hybrid DFT (HSE06) gives α-Ag$_3$VO$_4$ a computed E$_g$ (direct) of 2.46 eV and a computed band gap with SOC of 2.04 eV.
DFT (r2SCAN) predicts that Fe4Ni3 (space group I4/mmm) has a magnetization M of 1.89 μB/atom.
DFT (r2SCAN) gives HfNbInC (space group P$\bar{6}$m2, No. 187) a magnetization M of 0.00 μB/atom.
DFT (r2SCAN) gives the (110) surface of Na2PO3 (space group C2/m) an E$_{vac}$ − E$_{VBM}$ of 5.20 eV.